{"compound": "aluminum nitride", "space_group": "F4̄3m, cubic", "system": "decohesion between adjacent (100) planes, stepped cut, 6.18 × 6.18 Å cell", "method": "HSE06 on r2SCAN geometries", "remark": "not checked against measurements; may be of another magnetic state; may depend on the slab's thickness", "Griffith work of fracture after relaxation (both fracture surfaces together, lowest-energy structure identified by r2SCAN) [J m-2]": 7.69}
{"compound": "monoclinic HfO2", "space_group": "P21/c", "system": "Nb on Hf's site next to S on O's site, charge -1, spin 1, on the O site with 3 Hf at a mean 2.08 Å, about C1 symmetry, nucleus: O with 3 Hf at 2.12 to 2.23 Å and 1 Nb at 2.17 Å, 2.17 Å from the atom with the most spin", "method": "PBEsol on HSE06 geometries", "remark": "the sign means little, as η is near 1", "¹⁷O nuclear quadrupole coupling e²Qq/h [MHz]": -0.72}
{"compound": "(0001) facet of a graphite crystal", "system": "one impact of a neutral 80 eV Ar atom, perpendicular incidence, impact site 0.1 Å from the centre of the largest hollow among the top atoms, path missing one top C by 1.32 Å and another top C by 1.36 Å, slab temperature 0 K, at the time of peak projectile force", "method": "RPBE on r2SCAN geometries", "remark": "not checked against measurements; one trajectory, not a mean", "potential energy relative to the slab at rest and the projectile at infinity [eV]": 28.30}
{"compound": "4H-SiC", "space_group": "P63mc", "system": "Sc on Si's site next to Si on C's site, 4H polytype, charge +3, on the Si site with 4 C at 1.88 to 1.89 Å and the C site with 4 Si at 1.89 Å", "method": "r²SCAN", "Bader charge on a single Si atom at 1.6 Å from the defect centre [e]": 2.71, "mean Bader charge per atom for 2 C atoms lying 2.1 Å from the defect center [e]": -2.75, "Bader charge on a single C atom at 2.3 Å from the defect centre [e]": -2.72, "mean Bader charge per atom for 2 Si atoms lying 2.9 Å from the defect center [e]": 1.99, "mean Bader charge per atom for 2 Si atoms lying 3.0 Å from the defect center [e]": 2.71, "Bader charge on a single Si atom at 3.1 Å from the defect centre [e]": 2.01}
{"compound": "bare (101̄0) surface of GaN", "system": "etch step PF3(g) → F (on 1 Ga) + PF2 (on 1 Ga and 1 N), with the surface's Ga-N formed, and Ga-N parted (PF3 breaking its P-F bond), cell area 0.99 nm²", "method": "r2SCAN+rVV10", "remark": "the saddle covers only a later part of the step", "scissile F–P bond length in the transition structure [Å]": 1.75}
{"compound": "otherwise H-passivated Si(001)-2×1 surface with rebonded SB steps", "system": "reaction Cl* + H* → HCl(g) (recombinative desorption) at the two atoms of the upper terrace's last dimer (Ge-Cl and Ge-H), 4.73 nm² supercell", "method": "rev-vdW-DF2//r2SCAN+rVV10", "remark": "r2SCAN+rVV10 missed its lab check on barriers; no saddle was found", "forward activation energy [eV]": 1.85}
{"compound": "inward diffusion of Cl at the Al-terminated (110) surface of the γ phase of TiAl", "system": "indices of the four-atom cell, 1.5 Cl atoms/nm², from its most stable site on the surface to that up to 2.15 Å deep", "method": "rev-vdW-DF2", "remark": "not checked against measurements; the saddle leads to a state with a displaced host atom", "overall activation barrier E_a (not ZPE-corrected) [eV]": 3.92, "zero-point energy correction to the barrier [eV]": 0.01, "ν_0(300 °C) [s⁻¹]": 7.1e+11}
{"compound": "reaction TiCpCl3(g) + 7/2 SiH4(g) → TiSi2(s) + 3/2 SiCl2(g) + 5/2 C2H2(g) + 7 H2(g)", "method": "RPBE//rev-vdW-DF2", "remark": "this method missed its lab check, putting depositions too far uphill", "E_elec(products) − E_elec(reactants) [eV]": 7.56, "Gibbs reaction energy at 200 °C, all gases at 1 bar each [eV]": 2.94, "Gibbs reaction energy at 300 °C, all gases at 1 bar each [eV]": 2.09, "Gibbs reaction energy at 400 °C, all gases at 1 bar each [eV]": 1.22}
{"compound": "H transfer from adsorbed HCOOH to the surface, leaving adsorbed COOH, on Rh(211) already bearing 1.7 MeCp ligands per square nanometer", "system": "supercell area of 1.78 nm²", "method": "harmonic transition-state theory on r2SCAN+rVV10//rev-vdW-DF2", "remark": "the same calculation in rev-vdW-DF2 missed its lab check on clean surfaces' barriers; the layer has a lower arrangement that the search missed; any barrier to entering the layer is left out; no saddle, as the path falls straight to the products; the slab's lower magnetic state isn't used", "log10(s_r) at 300 °C, with s_r the reactive sticking coefficient without blocking by the layer": 0.0}
{"compound": "hydroxylated MgO(111), bridging OH density 13.1/nm²", "system": "band of the rock of CH3 bonded to N (the highest in wavenumber of 3 such; 3 modes per cell) at the reacting site after the step O-H* + Hf(NMe2)4 → O-Hf(NMe2)3* + HNMe2, 0.9 nm² surface cell", "method": "r2SCAN+rVV10", "remark": "such values missed their lab check in r2SCAN+rVV10; the product may have lower forms", "intensity-weighted centroid of the harmonic frequencies [1/cm]": 1258}
{"compound": "saddle point for the gas-phase Hf(CH₃O)Cl₃ + CH₃OH → Hf(CH₃O)₂Cl₂ + HCl protonolysis reaction", "system": "on the singlet potential energy surface", "method": "ωB97X-D3(BJ)", "length of the forming H–Cl bond [Å]": 1.37, "Mayer bond order (MBO) of the H–Cl bond being formed": 0.76}
{"compound": "adsorbed O atom on the (211) surface of Ir precovered with 1.6 CF3C(O)CHC(O)CF3 per nm²", "system": "1.82 nm² cell, hfac: hexafluoroacetylacetonate", "method": "rev-vdW-DF2", "remark": "this method missed its lab check on clean surfaces", "formation energy w.r.t. H₂O(g) + H₂(g) [eV]": 0.02}
{"compound": "lone W adatom on the Pt-alloyed Ru(0001) surface, with Pt in 25% of top-layer sites", "method": "r2SCAN+rVV10", "remark": "the added element's arrangement is assumed", "shortest adatom–Ru bond length at the saddle point of the hop with the lowest activation energy [Å]": 2.18, "height above the topmost atom of the clean surface at the saddle point of the lowest-barrier hop [Å]": 1.65, "net atomic charge from Bader analysis at the saddle of the easiest hop [e]": 0.61, "adatom local spin magnetic moment, magnitude, by Hirshfeld analysis at the saddle of the minimum-barrier hop [μ_B]": 0.00}
{"compound": "germanium", "space_group": "Fd3̄m, cubic", "system": "ordered alloy with beryllium at a site fraction x = 1/16 on the germanium sublattice, charge-neutral Ge₁₅Be cell with R3m symmetry, under [111] uniaxial tensile stress, remaining stresses zero", "method": "RPBE", "remark": "not checked against measurements; earlier instabilities weren't tested", "theoretical tensile strength, taken at the first true-stress peak [GPa]": 12.1, "engineering strain corresponding to the ideal tensile strength [%]": 20, "Δσ_ideal/σ_ideal(pure host) [%]": 10.7}
{"compound": "the transition state of the gas-phase ligand exchange Ti(N(CH3)2)3Cp + Al(CH3)3 → Ti(N(CH3)2)2(CH3)Cp + Al(N(CH3)2)(CH3)2", "system": "singlet path", "method": "ωB97X-D3(BJ)", "distance between the Ti and N atoms of the bond being broken [Å]": 3.22, "Mayer bond order (MBO) of the Ti–N bond being broken": 0.10, "distance between the Al and C atoms of the bond being broken [Å]": 2.13, "Mayer bond order (MBO) of the Al–C bond being broken": 0.50, "length of the forming Ti–C bond [Å]": 2.35, "Mayer bond order (MBO) of the Ti–C bond being formed": 0.71}
{"compound": "amorphous In-Ga-Zn oxide (In:Ga:Zn = 3:2:1)", "system": "O atom (bonded to 2 In and 2 Zn; 3.50 Å from the defect) at an O vacancy (charge +2; the missing O was bonded to 1 In, 1 Ga and 1 Zn; nearest metals Ga at 2.2 Å, In at 2.5 Å, Zn at 2.6 Å, In at 3.1 Å and Ga at 3.5 Å)", "method": "LAK on r2SCAN geometries", "remark": "such values missed their lab check; a learned potential made the glass", "C_Q(¹⁷O) [MHz]": 2.39}